Q: What does DFT (r2SCAN) give for Li3AuS2 (lithium gold sulfide) in #72?
A: The field gradient Vzz (Au) is -50.1 ×10²¹ V/m², the field gradient's asymmetry (Au) is 0.38, the quadrupole coupling size (Au) is 662 MHz and the highest NQR line (Au) is 339 MHz.

Task: estimate the DFT (r2SCAN) result for Ba2Pt6BSb in #166.
Answer: field gradient Vzz (Pt) -14.0 ×10²¹ V/m² and field gradient's asymmetry (Pt) 0.24

Task: estimate the DFT (r2SCAN) result for LaOs4As12 (lanthanum osmium arsenide) in #204.
Answer: field gradient Vzz (Os) 13.4 ×10²¹ V/m², field gradient's asymmetry (Os) 0.00, quadrupole coupling size (Os) 279 MHz and highest NQR line (Os) 140 MHz

Task: estimate the DFT (r2SCAN) result for Ba7Au2In2 intermetallic in #65.
Answer: field gradient Vzz (Au) -12.8 ×10²¹ V/m², field gradient's asymmetry (Au) 0.46, quadrupole coupling size (Au) 169 MHz, highest NQR line (Au) 87.4 MHz, field gradient Vzz (In) -7.96 ×10²¹ V/m² and field gradient's asymmetry (In) 0.59

Task: estimate the DFT (r2SCAN) result for Mg2NiAu intermetallic in #123.
Answer: field gradient Vzz (Au) -5.40 ×10²¹ V/m²

Q: What does DFT (r2SCAN) give for ZrAu2Zn6 intermetallic in #12?
A: The field gradient Vzz (Au) is 13.2 ×10²¹ V/m² and the field gradient's asymmetry (Au) is 0.79.

Q: What does DFT (r2SCAN) give for Y4PtGa3 intermetallic in #25?
A: The field gradient Vzz (Pt) is 23.2 ×10²¹ V/m² and the field gradient's asymmetry (Pt) is 0.49.

Task: estimate the DFT (r2SCAN) result for ScHf2NiIr2Al3 in Amm2.
Answer: field gradient Vzz (Ir) 39.5 ×10²¹ V/m², field gradient's asymmetry (Ir) 0.05, quadrupole coupling size (Ir) 779 MHz and highest NQR line (Ir) 390 MHz

Task: estimate the DFT (r2SCAN) result for CaRhAu in Imma.
Answer: field gradient Vzz (Au) -31.3 ×10²¹ V/m², field gradient's asymmetry (Au) 0.07, quadrupole coupling size (Au) 414 MHz and highest NQR line (Au) 207 MHz

Task: estimate the DFT (r2SCAN) result for CaPtInGa intermetallic in #36.
Answer: field gradient Vzz (Pt) 11.0 ×10²¹ V/m² and field gradient's asymmetry (Pt) 0.88

Q: What does DFT (r2SCAN) give for TlAlIrO6 in P-31c?
A: The field gradient Vzz (Ir) is 5.39 ×10²¹ V/m², the field gradient's asymmetry (Ir) is 0.16, the quadrupole coupling size (Ir) is 106 MHz and the highest NQR line (Ir) is 53.4 MHz.

Q: What does DFT (r2SCAN) give for OsAsSe in #14?
A: The field gradient Vzz (Os) is -15.5 ×10²¹ V/m², the field gradient's asymmetry (Os) is 0.18, the quadrupole coupling size (Os) is 323 MHz and the highest NQR line (Os) is 162 MHz.

Q: What does DFT (r2SCAN) give for Zr4RhIr2 in R-3m?
A: The field gradient Vzz (Ir) is 2.72 ×10²¹ V/m², the field gradient's asymmetry (Ir) is 0.00, the quadrupole coupling size (Ir) is 53.6 MHz and the highest NQR line (Ir) is 26.8 MHz.

Q: What does DFT (r2SCAN) give for Hf3PtCu2 intermetallic in #164?
A: The field gradient Vzz (Pt) is 8.29 ×10²¹ V/m² and the field gradient's asymmetry (Pt) is 0.00.

Q: What does DFT (r2SCAN) give for Mn2Co2RhPtAl2 in #115?
A: The field gradient Vzz (Rh) is -0.18 ×10²¹ V/m², the field gradient Vzz (Pt) is 1.14 ×10²¹ V/m² and the field gradient's asymmetry (Pt) is 0.00.

Q: What does DFT (r2SCAN) give for SrPt4Bi in F-43m?
A: The field gradient Vzz (Pt) is -23.4 ×10²¹ V/m² and the field gradient's asymmetry (Pt) is 0.00.